HSE06 gives MgHfPtZn (P42/mmc) (+3.6% biaxial strain in the (001) plane, other dimensions held) a density of states within about 0.2 eV of the Fermi level of 0.313 states/eV per atom, an energy relative to the unstrained cell of 37.14 meV/atom and a mean in-plane stress, positive in tension of 8.976 GPa.

BLYP gives ZrIrCo4 (F-43m) (+1.5% uniaxial strain along [001]) a density of states within about 0.2 eV of the Fermi level of 1.262 states/eV per atom, a spin polarisation near the Fermi level of -64.89 % and a largest spin moment on one atom of 1.428 μB.

PBEsol predicts that ScBiRu2O6 (C2/m, #12) has a density of states within about 0.2 eV of the Fermi level of 0.533 states/eV per atom.

r2SCAN+rVV10 predicts that HfSnS2Te2 (P-3m1, #164) (+1% (0001) biaxial strain) has a density of states within about 0.2 eV of the Fermi level of 0.161 states/eV per atom.

PBEsol predicts that ordered Nb3In0.5Ga0.5 (Pm-3, #200) (remark: doubtful: the cell's symmetry or starting geometry may have kept it from a lower structure) has a density of states within about 0.2 eV of the Fermi level of 1.433 states/eV per atom.

PBEsol+SOC gives Co5PbGe (P4/mmm, #123) a density of states within about 0.2 eV of the Fermi level of 1.687 states/eV per atom, a largest spin moment on one atom of 1.385 μB and a largest orbital moment on one atom, in size of 0.086 μB.

PBEsol gives ScPtAuCu (Pmmm, #47) (in the ScPtNiCu lattice) a density of states within about 0.2 eV of the Fermi level of 0.621 states/eV per atom, a mean Fermi velocity of 3.568 10⁵ m/s, a shear modulus (Hill average) of 69.46 GPa, a Young's modulus (Hill average) of 192.9 GPa, a Poisson's ratio (Hill average) of 0.389 and a longitudinal speed of sound in a polycrystal of 5.022 km/s.

HSE03 gives Ta3Ni (Pm-3n) (remark: doubtful: the average over energy may be far from the value at the Fermi level itself, and can even change the other way) a density of states within about 0.2 eV of the Fermi level of 0.705 states/eV per atom.